Within r2SCAN+rVV10//rev-vdW-DF2, the reaction CH2CHCHCO* → CHCHCHCO* + H* on Rh(211) (remark: not checked against measurements; the slab's lower magnetic state isn't used) is found to have a ΔE_r (each adsorbed species calculated separately) of -0.19 eV.
Within DFT (r2SCAN), an H atom (of a hydroxyl; nearest O at 0.987 and 1.76 Å; its O has Ga at 1.87 Å (which has 4 O), Ga at 2.22 Å (4 O), In at 2.36 Å (6 O)) at interstitial H (charge -1; as a hydroxyl; nearest metals Ga at 2.4 Å, Ga at 2.5 Å, In at 2.7 Å, In at 2.7 Å and Ga at 2.7 Å) in amorphous indium gallium oxide with an atomic In:Ga ratio of 1:1 (remark: such values missed their lab check, which had only other elements; a learned potential made the glass; metals trap two of the electrons, and in HSE06 such forms are almost never as stable as charge +1; includes a lasting rearrangement of the glass) is found to have a nuclear quadrupole coupling constant C_Q of ²H of 0.228 MHz and a quadrupolar asymmetry of 0.02.
Within PBE0-D3(BJ)//ωB97X-D3(BJ), the gas-phase dissociative electron attachment e⁻ + i-C3F7OCH3 → (CF3)2CFOCH2⁻ (rearranged) + H (parent molecule: heptafluoroisopropyl methyl ether) (remark: not checked against measurements) is found to have a reaction threshold energy from thermochemistry at 0 K of 1.50 eV.
Within optB88-vdW on rev-vdW-DF2 geometries, an ordered monolayer of the carboxylic acid C3H6O2 (R-COOH → RCOO* + ½ H2, R = ethyl) on bare Cu(100) (remark: this kind of calculation missed its lab check) is found to have a most stable coverage by energy per molecule (among 3.94, 4.51 and 5.26) of 5.26 molecules/nm².
The Si vacancy at the perfect screw dislocation in Si (Fd-3m) (Burgers vector 1/2⟨110⟩, line along ⟨110⟩, core structure: glide set, reconstructed with a double period, one defect per 15.4 Å of line) was studied in DFT (r2SCAN), where its bulk defect relaxation volume (q = 0) equals -21.2 Å^3.
Within LAK on r2SCAN geometries, an In atom (bonded to 5 O; 3.47 Å from the defect) at interstitial H (charge -1; as H on metal; nearest metals Zn at 1.7 Å, In at 1.9 Å, Zn at 2.3 Å, In at 2.7 Å and In at 3.3 Å) in amorphous phase of In-Ga-Zn-O with 3:1:1 cation stoichiometry (remark: such values missed their lab check, which had only other elements; a learned potential made the glass; usually not the lowest form at this charge; includes a lasting rearrangement of the glass) is found to have a quadrupole coupling constant C_Q of ¹¹⁵In of 200 MHz.
Within ωB97M-V/C-PCM//B3LYP-D4, the aqueous cleavage of the Ti-N bond of Ti(OOH)(OH)2-NHTi(OH)3 (a cluster model of titanium nitride in peroxide) by H2O2 (keeping its O-O bond) (3 additional explicit water molecules, 1 M etchant, alternative to the lowest pathway found, incoming group binds to the metal first) (remark: this method missed its lab check; the metal has fewer neighbors than in many solids, so may react far more easily than its film; the metal may hold too few waters; ωB97M-V's barriers on metals are below measured ones; forms with a further bridge, which can be much lower, were left out) is found to have a Gibbs free energy barrier at 25 °C (largest rise from the reactants or any preceding minimum) of 63.4 kJ/mol.
Substitutional Si on the Ga site neighboring a Zn antisite on the Ga site in IGZO (InGaZnO₄) (#10) (Ga and Zn ordered in rows, charge +1, spin 1/2, about C1 symmetry, nucleus: O with 1 Zn at 1.97 Å and 3 In at 2.16 to 2.18 Å, 2.88 Å from the atom with the most spin) was studied in PBEsol on HSE06 geometries, where its ¹⁷O Fermi contact term equals -4.47 MHz, its ¹⁷O axial hyperfine parameter b with A∥ = a + 2b equals -10.7 MHz, its ¹⁷O quadrupole coupling constant equals -1.07 MHz and its Voronoi spin population of the atom equals 0.066 electrons.
the gas-phase reaction Ru(Me-amd)2(CO)2 → Ru(Me-amd)2(CO) + CO (Me-amd: N,N'-dimethylacetamidinate) was studied in CCSD(T)//PBE0-D3(BJ) (remark: the same calculation in ωB97M-V missed its lab check), where its heat of reaction, ΔH, at 298 K equals 173.2 kJ/mol.
a free-standing (101) film of 5 cation layers cut from tetragonal (P42/nmc) Hf0.5Zr0.5O2 (indexed on a 3.6 × 3.6 × 5.2 Å cell, Hf and Zr in alternate planes, with 1 × (O added as a peroxide) on each face per 45 Å² cell) was studied in PBEsol on r2SCAN+rVV10 geometries (remark: not checked against measurements), where its surface energy γ (mean of both faces, relative to the crystal and free O2 at 0 K) equals 1.15 J m-2, its E_form from bulk monoclinic P21/c and free molecular O₂ at 0 K equals 429.9 meV per cation, its ΔE_bulk of the parent phase relative to the m-phase (P21/c) equals 106.6 meV per cation, its ΔE_rxn for bare film + O₂ → surface peroxide, per O added (negative if exothermic) equals -0.192 eV and its absolute value of the vacuum-level discontinuity across the film equals 0.01 eV.
atomic H adsorbed on Si-terminated C49-TiSi2(021) (axes a < c < b) was studied in r2SCAN+rVV10//rev-vdW-DF2 (remark: the same calculation in rev-vdW-DF2 missed its lab check), where its E_form (ref. H₂(g)) equals -0.52 eV.
Within spin-polarized r2SCAN+rVV10 on geometries relaxed without spin, ferroelectric orthorhombic (Pca2_1) Hf₀.₅Zr₀.₅O₂(111) sandwiched between short-circuited Cr(111) electrodes (single-domain cation-ordered film of 6 cation layers, sharp interfaces, bcc Cr electrodes strained to the film lattice, P relative to cubic fluorite) (remark: the same calculation in HSE06 missed its lab check; the electrode is strained by up to 6.0%; sensitive to spin) is found to have an electron Schottky barrier height with polarization pointing away from the interface of 0.94 eV, an electron injection barrier at the electrode to which the polarization points of 1.48 eV, a Schottky barrier for holes Φ_Bp (P away from the contact) of 3.66 eV and a hole SBH at the interface on the head side of the polarization vector of 3.13 eV.
An unsupported (100) film with a thickness of 1.21 nm, made of cobalt (Co) (#225) (7 atomic layers thick, [001] transport direction, T = 300 K) was studied in DFT (PBEsol) (remark: not checked against measurements), where its ballistic conductance per unit width equals 22.8 G₀/nm, its ballistic electrical conductance divided by cross-section area equals 1.46 ×10¹⁵ S/m², its ballistic conductance per area normalized to the bulk value equals 0.837, its ratio of electrical conductivity to that of the bulk for a common constant relaxation time equals 0.849 and its majority-spin fraction of the ballistic conductance equals 35 %.
Within harmonic transition-state theory on optB88-vdW//rev-vdW-DF2, the reaction Al(C2H5)(Cp)* → Al(Cp)* + C2H5* on Al-terminated γ-TiAl(110) (remark: the same calculation in rev-vdW-DF2 missed its lab check on barriers; the saddle has no imaginary mode on a rigid slab) is found to have a log10(k_f/s⁻¹) at 200 °C of 12.3, a log10(k_f/s⁻¹) at 300 °C of 12.3, a log10(k_f/s⁻¹) at 400 °C of 12.4 and a log10 of the reverse rate constant in s⁻¹ at 300 °C, per site at unit coverages of 11.3.
A Zn atom (bonded to 4 O; 3.63 Å from the defect) at an O vacancy (charge +2; the missing O was bonded to 1 Ga and 2 Zn; nearest metals Zn at 2.0 Å, Ga at 2.0 Å, Zn at 2.5 Å, Zn at 3.2 Å and Ga at 3.2 Å) in amorphous gallium zinc oxide with an atomic Ga:Zn ratio of 1:5 was studied in HSE06 on r2SCAN geometries (remark: such values missed their lab check; a learned potential made the glass), where its zinc-67 quadrupolar coupling C_Q equals -20.8 MHz.
interstitial O in amorphous In-Ga-Zn oxide (In:Ga:Zn = 2:1:3) (at a site where it rests at charge 0 as a peroxide ion, with O bonded to Zn at 1.95 Å, Zn at 2.13 Å, In at 2.24 Å, and O bonded to Zn at 2.02 Å, Ga at 2.16 Å, Zn at 2.47 Å) was studied in DD-PBE0 (remark: a learned potential made the glass; not checked against measurements, and a related check on crystals missed; a single hole may be bound too weakly; one site in one model; includes a lasting rearrangement of the glass; a lower form of another sort isn't counted), where its (-1/-2) charge transition level below the CBM equals 1.57 eV and its (-1/-2) charge transition level above the VBM equals 1.43 eV.